Simulation summary

Task: estimate the r²SCAN on r²SCAN+rVV10 geometries result for the reaction Si-H + CH3OH → Si-OCH3 + H2 of one molecule with one Si-H bond in hydrogenated a-Si containing 10 atomic percent hydrogen (represented by H12Si108) (for a typical Si–H bond of 1.5 Å, d(Si–H) = 1.50 Å and d(Si–Si) = 2.33, 2.35, 2.48 Å at the attacked Si, departing H coordinated to 1 Si) (remark: the same calculation in r2SCAN+rVV10 missed its lab check on reaction energies; a learned potential made the glass; some cells of the glass have a lower form).
Answer: reaction energy (from the free gas and the empty glass, with the by-product removed to the gas, negative if favourable) 0.22 eV